Calculated properties

N substituting for O in free-standing monolayer BiOCl; hybrid DFT (HSE06) (remark: one charge is never the lowest in HSE06 (negative U); such values missed their lab check); transition level above valence band (+2/+1): 1.39 eV; transition level below conduction band (+2/+1): 2.38 eV; transition level relative to the vacuum level (+2/+1): -6.79 eV; transition level above valence band (+1/0): 1.14 eV; transition level below conduction band (+1/0): 2.63 eV; transition level relative to the vacuum level (+1/0): -7.04 eV
tetragonal magnesium difluoride, Si_F defect; hybrid DFT (HSE06) (remark: the host's gap may be too narrow); transition level above valence band (+3/+2): 5.40 eV; transition level below conduction band (+3/+2): 4.07 eV; transition level above valence band (+2/+1): 5.78 eV; transition level below conduction band (+2/+1): 3.69 eV; transition level above valence band (+1/0): 7.21 eV; transition level below conduction band (+1/0): 2.25 eV
4H-carborundum, N_i defect; r2SCAN with HSE06 band edges (remark: a lower state may be missing; a charge may not be stable; the host's gap may be too narrow); transition level above valence band (+2/+1): 0.29 eV; transition level below conduction band (+2/+1): 2.85 eV
quartz (silicon(IV) oxide) (P3221), Y_Si defect, net spin moment: 1 μB for charge 0, 0 μB for charge -1; DFT (r2SCAN) (remark: it has rearranged away from the named sites; this method missed its lab check); transition level above valence band (0/-1): 0.92 eV; transition level below conduction band (0/-1): 5.68 eV